DFT results

rhombohedral LaAlO<sub>3</sub>, Au<sub>La</sub>, in the growth that favours it most, with chemical potentials relative to the elements of 0 eV for Au and -8.14 eV for La
functional: r2SCAN with HSE06 band edges
remark: an unsure finite-size correction; not checked against measurements
formation energy with Fermi level at valence band top (charge -4): 17.36 eV

F-43m SiGe host with magnesium incorporated at 1.56% of the silicon lattice positions (3.7×10²⁰ cm⁻³), ordered alloy, periodic array of neutral dopants, at the undoped r2SCAN lattice, no spin-orbit coupling
functional: LAK on r2SCAN geometries
remark: not checked against measurements; its carriers are neither clearly free nor bound
shift of the conduction band edge on doping (aligned at the host's cores): 0.033 eV
spectral weight kept by the conduction band edge: 98 %
share of the conduction band edge on Mg: 0.2 %
spin splitting of the conduction band edge (minority minus majority): 0.007 eV

bare (-111)-oriented monoclinic HfO<sub>2</sub> surface, ordered monolayer of the phosphonic acid C6H2F5O3P (R-PO(OH)2 → RPO3H* + H*, R = pentafluorophenyl, H* on a surface anion), 3.44 molecules per nm², 3 per cell
functional: r2SCAN+rVV10 on rev-vdW-DF2 geometries
remark: not checked against measurements
reaction energy per molecule (from the uncoated surface and the gas, negative if favourable): -3.87 eV

a free-standing (100) film of 6 cation layers cut from polar orthorhombic (Pca21) HfO2, polar axis c, 1×2 cell, bare, doped with 1 Al for Hf and 1 F for O per 51 Å² cell, dopants in the outermost cation layer
functional: one-shot HSE06 on r2SCAN+rVV10 orbitals and geometries
remark: not checked against measurements; the k-mesh can miss a band edge
ionisation energy (face near the dopants): 9.22 eV
ionisation energy (far face): 8.45 eV
electron affinity (face near the dopants): 3.66 eV
electron affinity (far face): 2.89 eV
computed band gap (counting any surface states): 5.55 eV

Ga-Zn-O in the amorphous phase (Ga:Zn at. ratio 5:1), O atom (bonded to 2 Ga and 1 Zn; 3.40 Å from the defect) at interstitial H (charge -1; as H on metal; nearest metals Ga at 1.6 Å, Ga at 2.6 Å, Ga at 2.7 Å, Ga at 2.8 Å and Zn at 2.9 Å)
functional: LAK on r2SCAN geometries
remark: such values missed their lab check; a learned potential made the glass; usually not the lowest form at this charge
quadrupole coupling C_Q of ¹⁷O: 5.64 MHz

α-cristobalite SiO<sub>2</sub>(101) slab with 4.9 single Si–OH groups per square nanometer of surface, reaction O-Sn(NMe2)3* + H2S → O-Sn(NMe2)2(SH)* + HNMe2 (co-reactant's ligand exchange; following O-H* + Sn(NMe2)4 → O-Sn(NMe2)3* + HNMe2; the grafted Sn is bonded to one O of the surface), 1.63 nm² cell
functional: transition-state theory on HSE06-D3(BJ)//r2SCAN+rVV10 with a ωB97M-V cluster correction
remark: r2SCAN+rVV10 missed its lab check on barriers
log10 of the rate of crossing the barrier in s⁻¹ (from the gas at 1 Torr, per free site, 100 °C): 3.3
log10 of the rate of crossing the barrier in s⁻¹ (from the gas at 1 Torr, per free site, 200 °C): 2.9
log10 of the rate of crossing the barrier in s⁻¹ (from the gas at 1 Torr, per free site, 300 °C): 2.6
log10 of the rate of crossing the barrier in s⁻¹ (from the gas at 1 Torr, per free site, 400 °C): 2.4
log10 of the rate constant of crossing the barrier in s⁻¹ (from an intermediate, 100 °C): 9.2
log10 of the rate constant of crossing the barrier in s⁻¹ (from an intermediate, 200 °C): 9.9

amorphous In-Ga-Zn oxide (In:Ga:Zn = 10:1:1), O atom (bonded to 4 In; 3.83 Å from the defect) at an O vacancy holding one H (charge -1; as H on metal; the missing O was bonded to 4 In; nearest metals In at 1.7 Å, In at 1.9 Å, In at 2.6 Å, In at 2.6 Å and In at 4.0 Å)
functional: LAK on r2SCAN geometries
remark: such values missed their lab check; a learned potential made the glass; it may ionize in a larger cell; metals trap two of the electrons, and in HSE06 such forms are almost never as stable as charge +1
quadrupole coupling C_Q of ¹⁷O: -3.10 MHz

Ru<sub>54</sub>Mo<sub>36</sub>N<sub>10</sub> as a non-crystalline solid, melt-quenched
functional: r2SCAN on PBEsol geometries
remark: a learned potential made the glass
density of states at the Fermi level: 0.76 states/(eV atom)